* LaCoAlCmO6 [No. 146]: r2SCAN+U crystal density 8.72 g/cm3, energy relative to the most stable decomposition products 23 meV/atom
* CrLi2O3 [No. 63]: r2SCAN+U cell volume per atom 9.9 Å^3/atom
* perovskite CrInO3: r2SCAN+U calculated minimum direct energy gap 2.18 eV
* TiBe2Mg2N4 [No. 166]: DFT-r2SCAN enthalpy of formation -1.37 eV atom⁻¹
* Cr3Au2Be2O12 [No. 5]: DFT-PBE crystal density 3.82 g/cm3, energy relative to the most stable decomposition products 40 meV/atom, crystal binding energy relative to isolated atoms 4.95 eV atom⁻¹
* K2PtSb2 [Cmcm]: r2SCAN+rVV10 enthalpy of formation -0.55 eV atom⁻¹
* AgCs2SbCl6 double perovskite: HSEsol calculated energy band gap 2.05 eV
* GaLaLi2Se4 [No. 121]: DFT-PBE cell volume per atom 23.2 Å^3/atom